[rSCAN] triclinic PdPtSe2O6 (P-1), uniaxial strain ∥ [001]: -3%, transverse dimensions constant: electron effective mass = 1.43 mₑ
[GGA-PBEsol] LiZrIrSi (F-43m): electron effective mass = 0.44 mₑ
[GGA-PBEsol] orthorhombic CdZnSnO4 (Pmma): electron effective mass = 0.15 mₑ
[r²SCAN] triclinic C12H36Cl12O6S6Tc3 (P-1), at p = 3 GPa (remark: doubtful): electron effective mass = 4.68 mₑ
[LDA] C2P2Te3 (Pnma): electron effective mass = 0.43 mₑ
[TASK] naphthalene (C10H8) (remark: doubtful): electron effective mass = 4.42 mₑ
[HSE06+D3] monoclinic GeF4 (tetrafluorogermane) (C2/c): electron effective mass = 0.73 mₑ
[r2SCAN+D3(BJ)-ATM] monoclinic C6H9N3S2 (P21), ε_biax = -2.4% in the (001) plane: electron effective mass = 2.79 mₑ
[HSE] orthorhombic CsKS (Pnma): electron effective mass = 0.30 mₑ
[HSE] rhombohedral Cs2Na2HgSb2 (R-3m): electron effective mass = 0.27 mₑ
[rev-vdW-DF2] monoclinic InSb3S2Te4 (Pm), under biaxial strain of +2% in the (001) plane, other dimensions fixed (remark: doubtful: the gap is so narrow that the bands may be inverted): electron effective mass = 0.31 mₑ
[GGA-PBEsol] CuCd2GaS4 (I-42m): electron effective mass = 0.10 mₑ